DFT results

When zinc-blende Si0.5Ge0.5 is calculated with GFN1-xTB (tight binding), the volume is 23.1 Å³ per atom.